DFT results

polar orthorhombic (Pca21) ZrO2 with Ba on 3.12% of the cation sites and compensating vacancies on 1.56% of the O sites, (111) film at -3% biaxial strain, one quasi-random Zr31BaO63 cell, single domain, axis 1 the long one and 3 along the polarization as counted from fluorite by r2SCAN (remark: not checked against measurements) -> elastic constant C11 399 GPa, elastic constant C22 358 GPa, elastic constant C33 345 GPa, elastic constant C23 115 GPa, elastic constant C13 126 GPa, elastic constant C12 162 GPa
wurtzite GaN with Sr on 12.5% of the cation sites and Ti on 12.5% of the cation sites, stress-free, one quasi-random Ga36Sr6Ti6N48 cell, single domain by LDA (remark: not checked against measurements) -> elastic constant C11 263 GPa, elastic constant C12 131 GPa, elastic constant C13 107 GPa, elastic constant C33 279 GPa, elastic constant C44 67 GPa
wz-AlN with a cation-site Y concentration of 16.7%, (0001) film at +3% biaxial strain, one quasi-random Al40Y8N48 cell, single domain by LDA (remark: not checked against measurements) -> elastic constant C11 280 GPa, elastic constant C12 115 GPa, elastic constant C13 115 GPa, elastic constant C33 224 GPa, elastic constant C44 108 GPa
wz-ZnO with a cation-site Ca concentration of 4.17%, stress-free, one quasi-random Zn46Ca2O48 cell, single domain by HSE06 (remark: not checked against measurements) -> elastic constant C11 206 GPa, elastic constant C12 118 GPa, elastic constant C13 104 GPa, elastic constant C33 204 GPa, elastic constant C44 42 GPa
wz-GaN with a cation-site Lu concentration of 33.3%, (0001) film at 0% biaxial strain, one quasi-random Ga32Lu16N48 cell, single domain by r2SCAN+rVV10 (remark: not checked against measurements) -> elastic constant C11 261 GPa, elastic constant C12 134 GPa, elastic constant C13 122 GPa, elastic constant C33 225 GPa, elastic constant C44 70 GPa
polar orthorhombic (Pca21) ZrO2 with Sc on 12.5% of the cation sites and Nb on 12.5% of the cation sites, stress-free, one quasi-random Zr24Sc4Nb4O64 cell, single domain, axis 1 the long one and 3 along the polarization as counted from fluorite by r2SCAN (remark: not checked against measurements) -> elastic constant C11 306 GPa, elastic constant C22 369 GPa, elastic constant C33 367 GPa, elastic constant C23 116 GPa, elastic constant C13 81 GPa, elastic constant C12 111 GPa
wurtzite GaN with Mg on 8.33% of the cation sites and Sn on 8.33% of the cation sites, stress-free, one quasi-random Ga40Mg4Sn4N48 cell, single domain by r2SCAN (remark: not checked against measurements) -> elastic constant C11 331 GPa, elastic constant C12 125 GPa, elastic constant C13 93 GPa, elastic constant C33 348 GPa, elastic constant C44 89 GPa
wurtzite AlN with hafnium substituted on 6.25% of cation sites and a compensating cation-vacancy concentration of 2.08% of cation sites, (0001) film at +1% biaxial strain, one quasi-random Al44Hf3N48 cell, single domain by r2SCAN+rVV10 (remark: not checked against measurements) -> elastic constant C11 354 GPa, elastic constant C12 126 GPa, elastic constant C13 109 GPa, elastic constant C33 297 GPa, elastic constant C44 116 GPa
wurtzite AlN with Li on 2.08% of the cation sites and Ti on 4.17% of the cation sites, stress-free, one quasi-random Al45Ti2LiN48 cell, single domain by r2SCAN (remark: not checked against measurements) -> elastic constant C11 387 GPa, elastic constant C12 137 GPa, elastic constant C13 109 GPa, elastic constant C33 348 GPa, elastic constant C44 118 GPa
polar orthorhombic (Pca21) HfO2, (101) film at -2% biaxial strain, single domain, axis 1 the long one and 3 along the polarization as counted from fluorite by r2SCAN (remark: not checked against measurements) -> elastic constant C11 431 GPa, elastic constant C22 414 GPa, elastic constant C33 417 GPa, elastic constant C23 143 GPa, elastic constant C13 129 GPa, elastic constant C12 180 GPa
scandium-doped ZrO₂ in the polar Pca2_1 phase, Sc on 6.25% of cation sites with compensating V_O on 1.56% of O sites, (111) film at -1% biaxial strain, one quasi-random Zr30Sc2O63 cell, single domain, axis 1 the long one and 3 along the polarization as counted from fluorite by LDA (remark: not checked against measurements) -> elastic constant C11 406 GPa, elastic constant C22 391 GPa, elastic constant C33 381 GPa, elastic constant C23 139 GPa, elastic constant C13 140 GPa, elastic constant C12 178 GPa
Pca2_1 ZrO₂ with 12.5 cat.% Y filling consecutive cation layers one by one along the a axis and compensating V_O on 3.12% of O sites, stress-free, Zr28Y4O62 cell, single domain, axis 1 the long one and 3 along the polarization as counted from fluorite by LDA (remark: not checked against measurements; the polar phase is strongly distorted) -> elastic constant C11 359 GPa, elastic constant C22 412 GPa, elastic constant C33 392 GPa, elastic constant C23 136 GPa, elastic constant C13 117 GPa, elastic constant C12 138 GPa
sodium- and yttrium-codoped wurtzite ZnO, with 8.33% and 8.33% of cation sites occupied, respectively, stress-free, one quasi-random Zn40Na4Y4O48 cell, single domain by LDA (remark: not checked against measurements) -> elastic constant C11 181 GPa, elastic constant C12 117 GPa, elastic constant C13 106 GPa, elastic constant C33 170 GPa, elastic constant C44 32 GPa
barium-doped HfO₂ in the polar Pca2_1 phase, Ba on 9.38% of cation sites with compensating V_O on 4.69% of O sites, stress-free, one quasi-random Hf29Ba3O61 cell, single domain, axis 1 the long one and 3 along the polarization as counted from fluorite by HSE06 (remark: not checked against measurements; a more distorted form of the stress-free polar phase is lower) -> elastic constant C11 271 GPa, elastic constant C22 308 GPa, elastic constant C33 300 GPa, elastic constant C23 92 GPa, elastic constant C13 68 GPa, elastic constant C12 96 GPa
wurtzite ZnO with gallium substituted on 4.17% of cation sites and a compensating cation-vacancy concentration of 2.08% of cation sites, stress-free, one quasi-random Zn45Ga2O48 cell, single domain by HSE06 (remark: not checked against measurements) -> elastic constant C11 203 GPa, elastic constant C12 113 GPa, elastic constant C13 98 GPa, elastic constant C33 206 GPa, elastic constant C44 42 GPa
wurtzite AlN with Zn on 8.33% of the cation sites and V on 4.17% of the cation sites, stress-free, one quasi-random Al42Zn4V2N48 cell, single domain by r2SCAN+rVV10 (remark: not checked against measurements) -> elastic constant C11 381 GPa, elastic constant C12 139 GPa, elastic constant C13 111 GPa, elastic constant C33 360 GPa, elastic constant C44 111 GPa
lithium- and titanium-codoped wurtzite AlN, with 8.33% and 16.7% of cation sites occupied, respectively, stress-free, one quasi-random Al36Ti8Li4N48 cell, single domain by r2SCAN+rVV10 (remark: not checked against measurements) -> elastic constant C11 334 GPa, elastic constant C12 134 GPa, elastic constant C13 116 GPa, elastic constant C33 258 GPa, elastic constant C44 103 GPa
W-doped polar orthorhombic (Pca2_1) Hf₀.₅Zr₀.₅O₂ with W on 6.25% of the cation sites and compensating vacancies on 3.12% of the cation sites, stress-free, one quasi-random Zr15Hf14W2O64 cell, single domain, axis 1 the long one and 3 along the polarization as counted from fluorite by r2SCAN (remark: not checked against measurements) -> elastic constant C11 268 GPa, elastic constant C22 345 GPa, elastic constant C33 339 GPa, elastic constant C23 106 GPa, elastic constant C13 68 GPa, elastic constant C12 97 GPa
zinc- and niobium-codoped wurtzite GaN, with 16.7% and 8.33% of cation sites occupied, respectively, stress-free, one quasi-random Ga36Zn8Nb4N48 cell, single domain by LDA (remark: not checked against measurements) -> elastic constant C11 321 GPa, elastic constant C12 138 GPa, elastic constant C13 109 GPa, elastic constant C33 345 GPa, elastic constant C44 80 GPa
GaN in the B4 (wurtzite) structure, (0001) film at -3% biaxial strain, single domain by LDA (remark: not checked against measurements) -> elastic constant C11 417 GPa, elastic constant C12 186 GPa, elastic constant C13 117 GPa, elastic constant C33 480 GPa, elastic constant C44 90 GPa
scandium-doped HfO₂ in the polar Pca2_1 phase, Sc on 6.25% of cation sites with compensating V_O on 1.56% of O sites, (001) film at +2% biaxial strain, one quasi-random Hf30Sc2O63 cell, single domain, axis 1 the long one and 3 along the polarization as counted from fluorite by LDA (remark: not checked against measurements) -> elastic constant C11 325 GPa, elastic constant C22 381 GPa, elastic constant C33 364 GPa, elastic constant C23 119 GPa, elastic constant C13 101 GPa, elastic constant C12 110 GPa
calcium- and tin-codoped wurtzite AlN, with 8.33% and 8.33% of cation sites occupied, respectively, stress-free, one quasi-random Al40Ca4Sn4N48 cell, single domain by r2SCAN (remark: not checked against measurements) -> elastic constant C11 337 GPa, elastic constant C12 128 GPa, elastic constant C13 108 GPa, elastic constant C33 315 GPa, elastic constant C44 100 GPa
bismuth-doped ZrO₂ in the polar Pca2_1 phase, Bi on 6.25% of cation sites with compensating V_O on 1.56% of O sites, stress-free, one quasi-random Zr30Bi2O63 cell, single domain, axis 1 the long one and 3 along the polarization as counted from fluorite by r2SCAN (remark: not checked against measurements) -> elastic constant C11 319 GPa, elastic constant C22 352 GPa, elastic constant C33 355 GPa, elastic constant C23 120 GPa, elastic constant C13 96 GPa, elastic constant C12 122 GPa
ZrO₂ (Pca2₁) doped with Ce at 25% of the cation sublattice, stress-free, one quasi-random Zr24Ce8O64 cell, single domain, axis 1 the long one and 3 along the polarization as counted from fluorite by PBEsol (remark: not checked against measurements; the polar phase is strongly distorted) -> elastic constant C11 282 GPa, elastic constant C22 377 GPa, elastic constant C33 383 GPa, elastic constant C23 144 GPa, elastic constant C13 113 GPa, elastic constant C12 120 GPa